Calculations on NaS₄ScSn (Imma, orthorhombic) with PBEsol yield a CBM effective mass of 0.20 mₑ.

With BEEF-vdW, we obtain for As₄C₅ (R3c, rhombohedral) a CBM effective mass of 1.81 mₑ.

With TPSS, we obtain for cinnabar (mercury sulfide) a CBM effective mass of 0.70 mₑ. In experiments on HgS (β, F-43m), the electron mass is 0.028 m_e.

With r2SCAN+rVV10, we obtain for mercury(II) molybdate (I4₁/a, tetragonal) a CBM effective mass of 0.57 mₑ.